A Ba dopant on a Sr site (Ba_Sr) in SrPtPd2As in #12 (1 of 6 replaced) was studied in BLYP (remark: doubtful: it includes the strain energy of another functional's geometry), where its ΔE_sub equals 0.2 eV.

Within rVV10, a N dopant on a S site (N_S) (4-fold site) in BiSbOS2 in #67 (1 of 12 replaced) (remark: doubtful) is found to have a ΔE_sub of 3.1 eV.